Calculated properties

Q: What does r2SCAN meta-GGA give for Ta2Nb4W [P-1]?
A: The interband part of Im ε(ω) at a photon energy of 3 eV is 19 and the interband part of Im ε(ω) at a photon energy of 5 eV is 22.

Q: What does r2SCAN meta-GGA give for Sc2Pt4AlSi [Amm2]?
A: The interband part of Im ε(ω) at a photon energy of 3 eV is 15 and the interband part of Im ε(ω) at a photon energy of 5 eV is 11.

Q: What does r2SCAN meta-GGA give for La2NiCuC [P4/mmm]?
A: The interband part of Im ε(ω) at a photon energy of 0.5 eV is 33, the interband part of Im ε(ω) at a photon energy of 0.75 eV is 25, the interband part of Im ε(ω) at a photon energy of 1 eV is 23, the interband part of Im ε(ω) at a photon energy of 1.25 eV is 21, the interband part of Im ε(ω) at a photon energy of 1.5 eV is 20 and the interband part of Im ε(ω) at a photon energy of 2 eV is 14.

Task: estimate the r2SCAN meta-GGA result for ZrAg2Zn [F-43m].
Answer: interband part of Im ε(ω) at a photon energy of 3 eV 6.1 and interband part of Im ε(ω) at a photon energy of 5 eV 14

Task: estimate the r²SCAN+rVV10 result for Ni5SiS2 [I4/mmm].
Answer: interband part of Im ε(ω) at a photon energy of 0.5 eV 48, interband part of Im ε(ω) at a photon energy of 0.75 eV 23, interband part of Im ε(ω) at a photon energy of 1 eV 32, interband part of Im ε(ω) at a photon energy of 1.25 eV 30, interband part of Im ε(ω) at a photon energy of 1.5 eV 35 and interband part of Im ε(ω) at a photon energy of 2 eV 24

Q: What does r2SCAN meta-GGA give for Hf2TiIr2In3 [Amm2]?
A: The interband part of Im ε(ω) at a photon energy of 0.5 eV is 39, the interband part of Im ε(ω) at a photon energy of 0.75 eV is 56, the interband part of Im ε(ω) at a photon energy of 1 eV is 52, the interband part of Im ε(ω) at a photon energy of 1.25 eV is 44, the interband part of Im ε(ω) at a photon energy of 1.5 eV is 37 and the interband part of Im ε(ω) at a photon energy of 2 eV is 28.

Q: What does r2SCAN meta-GGA give for Nb3VRu2 [Cmmm]?
A: The interband part of Im ε(ω) at a photon energy of 0.5 eV is 66, the interband part of Im ε(ω) at a photon energy of 0.75 eV is 60, the interband part of Im ε(ω) at a photon energy of 1 eV is 54, the interband part of Im ε(ω) at a photon energy of 1.25 eV is 53, the interband part of Im ε(ω) at a photon energy of 1.5 eV is 43 and the interband part of Im ε(ω) at a photon energy of 2 eV is 38.

Q: What does r2SCAN meta-GGA give for Ba3YSb2O9 [P-3m1]?
A: The interband part of Im ε(ω) at a photon energy of 0.5 eV is 0.00, the interband part of Im ε(ω) at a photon energy of 0.75 eV is 0.00, the interband part of Im ε(ω) at a photon energy of 1 eV is 0.00, the interband part of Im ε(ω) at a photon energy of 1.25 eV is 0.00, the interband part of Im ε(ω) at a photon energy of 1.5 eV is 0.00 and the interband part of Im ε(ω) at a photon energy of 2 eV is 1.2.

Task: estimate the r2SCAN meta-GGA result for Y2Ni4CuGa3 [P-4m2].
Answer: interband part of Im ε(ω) at a photon energy of 3 eV 9.0 and interband part of Im ε(ω) at a photon energy of 5 eV 5.8

Task: estimate the r²SCAN+rVV10 result for Rb3Ag2Br7 [I4/mmm].
Answer: interband part of Im ε(ω) at a photon energy of 3 eV 0.12 and interband part of Im ε(ω) at a photon energy of 5 eV 0.72

Task: estimate the r2SCAN meta-GGA result for CuGa4Al [I4/mcm].
Answer: interband part of Im ε(ω) at a photon energy of 0.5 eV 114, interband part of Im ε(ω) at a photon energy of 0.75 eV 88, interband part of Im ε(ω) at a photon energy of 1 eV 98, interband part of Im ε(ω) at a photon energy of 1.25 eV 73, interband part of Im ε(ω) at a photon energy of 1.5 eV 62 and interband part of Im ε(ω) at a photon energy of 2 eV 41

Task: estimate the r2SCAN meta-GGA result for V4Cr3Pt [P4/mmm].
Answer: interband part of Im ε(ω) at a photon energy of 3 eV 28 and interband part of Im ε(ω) at a photon energy of 5 eV 8.9

Q: What does r2SCAN meta-GGA give for SrNi4SbAs2 [P4/mmm]?
A: The interband part of Im ε(ω) at a photon energy of 3 eV is 5.2 and the interband part of Im ε(ω) at a photon energy of 5 eV is 6.8.

Task: estimate the r2SCAN meta-GGA result for MgZn12 [I4/mmm].
Answer: interband part of Im ε(ω) at a photon energy of 0.5 eV 191, interband part of Im ε(ω) at a photon energy of 0.75 eV 120, interband part of Im ε(ω) at a photon energy of 1 eV 70, interband part of Im ε(ω) at a photon energy of 1.25 eV 48, interband part of Im ε(ω) at a photon energy of 1.5 eV 47 and interband part of Im ε(ω) at a photon energy of 2 eV 29

Q: What does r2SCAN meta-GGA give for Y2MgInN [P4/mmm]?
A: The interband part of Im ε(ω) at a photon energy of 3 eV is 14 and the interband part of Im ε(ω) at a photon energy of 5 eV is 6.8.

Task: estimate the r2SCAN meta-GGA result for Sc8Ge3SbTe4 [R-3m].
Answer: interband part of Im ε(ω) at a photon energy of 0.5 eV 0.55, interband part of Im ε(ω) at a photon energy of 0.75 eV 2.2, interband part of Im ε(ω) at a photon energy of 1 eV 9.0, interband part of Im ε(ω) at a photon energy of 1.25 eV 14, interband part of Im ε(ω) at a photon energy of 1.5 eV 17 and interband part of Im ε(ω) at a photon energy of 2 eV 14